## CrFe2GaN [#12]
r2SCAN results
remark: metallic, and in good metals electrons carry most of the heat
bulk modulus divided by modulus of rigidity: 1.72
longitudinal wave speed cL: 5.92 km/s
transverse elastic wave velocity vt: 3.39 km/s
average speed of sound: 3.77 km/s
Debye temperature: 495 K
minimum lattice thermal conductivity: 1.4 W m-1 K-1

## Zr3Ir2CuZnAl2 [#38]
r2SCAN results
ħω_p (intraband, unscreened): 3.62 eV
lowest of the three principal unscreened plasma energies: 1.81 eV
lowest plasmon energy: 16.50 eV
Q_LSP (−ε′/ε″) at 633 nm: 0.02
solar absorptivity of the opaque material: 41 %
visible transmittance T_vis at a film thickness of 10 nm: 18 %